{"compound": "clean Cu(111) + 13.7 N/nm²", "system": "recoil ejection of N from the surface, 6.271 eV primary knock-on atom N in the topmost position, 4 N–Cu bonds to the slab, directed along the normal toward vacuum, 0.66 nm² cell, 0 K, one simulation", "method": "r²SCAN molecular dynamics", "remark": "may be off, as the trajectory didn't conserve energy well", "magnetisation integrated within the N's atomic spheres at t = 93.74 fs [Bohr magnetons]": 1.91}